First-principles data

orthorhombic Ir3Zn2Si (No. 65) | derived from our DFT code (r2SCAN) and from the RPA on formation and cohesion (on r2SCAN's orbitals) | abs(ΔEf(RPA) − ΔEf(DFT)) 0.03 eV per atom
ZrTiAs (I4/mmm) | derived from our DFT code (r2SCAN) and from the RPA on formation and cohesion (on r2SCAN's orbitals) | abs(ΔEf(RPA) − ΔEf(DFT)) 0.05 eV per atom
alpha-bismuth niobate | derived from our DFT code (r2SCAN) and from the RPA on formation and cohesion (on r2SCAN's orbitals) | abs(ΔEf(RPA) − ΔEf(DFT)) 0.074 eV per atom
Hf2ZrN4 (Cmcm) | derived from our DFT code (r2SCAN) and from the RPA on formation and cohesion (on r2SCAN's orbitals) | abs(ΔEf(RPA) − ΔEf(DFT)) 0.136 eV per atom
RuB4 (Pmmn) | derived from VASP (r2SCAN) and from the RPA on formation and cohesion (on r2SCAN's orbitals) | abs(ΔEf(RPA) − ΔEf(DFT)) 0.04 eV per atom
MnP-type rhodium silicide | derived from VASP (r2SCAN) and from the RPA on formation and cohesion (on r2SCAN's orbitals) | abs(ΔEf(RPA) − ΔEf(DFT)) 0.072 eV per atom
tetragonal WSi2 (I4/mmm) | derived from our DFT code (r2SCAN) and from the RPA on formation and cohesion (on r2SCAN's orbitals) | abs(ΔEf(RPA) − ΔEf(DFT)) 0.022 eV per atom
GeTe3 (Pmm2) | derived from our DFT code (r2SCAN) and from the RPA on formation and cohesion (on r2SCAN's orbitals) | abs(ΔEf(RPA) − ΔEf(DFT)) 0.04 eV per atom